| compound | space group | theory | density ρ [g/cm³] | average distance from each atom to its closest neighbor [Å] | a [Å] | c-axis lattice parameter [Å] | average distance d_avg from Lu to the 3 nearest atoms [Å] |
|---|---|---|---|---|---|---|---|
| Lu6TeO12 | R-3 | HSE06+D3 | 9.277 | 2.068 | 9.631 | 9.153 | 2.188 |